MoBr3 (P63/mcm): calculated and measured properties

Density
- calculated, r2SCAN+U+rVV10: 4.66 g/cm³
- calculated, PBE+D3(BJ): 4.979 g/cm³
- calculated, r2SCAN+rVV10: 4.85 g/cm³
- calculated, r2SCAN+U: 4.26 g/cm³
- lab: 4.89 g/cm³ (hexagonal, 298 K)